Computed values

When a free-standing (010) film of 6 cation layers cut from polar orthorhombic (Pca21) ZrO2 (polar axis c, with 2 HCl taken up on each face per 27 Å² cell) is calculated with one-shot HSE06 on r2SCAN+rVV10 orbitals and geometries (remark: not checked against measurements; the bare film is only metastable), the E_ads per HCl on the clean slab (negative if exothermic) is -1.621 eV. When a freestanding Hf0.5Zr0.5O2 membrane with (011) faces and 8 cation layers, derived from the polar oIII polymorph (Pca2_1) (polar axis c, Hf and Zr in alternate planes, 1×2 cell, with 1 × (F⁻ added on the positive face and O replaced by F on the negative face) per 75 Å² cell) is calculated with r2SCAN+rVV10 (remark: not checked against measurements; includes the effect of the field from its faces' net charge; the bare film is only metastable), the E(modified film + released H2O) − E(bare film + consumed HF), per pair of charges added to the faces is -4.558 eV. When a free-standing (101) film of 6 cation layers cut from polar orthorhombic (Pca21) HfO2 (polar axis c, with 1 × (F⁻ added on the positive face and O replaced by F on the negative face) per 36 Å² cell) is calculated with r2SCAN on r2SCAN+rVV10 geometries (remark: not checked against measurements; the bare film is only metastable), the E(modified film + released H2O) − E(bare film + consumed HF), per pair of charges added to the faces is -4.369 eV.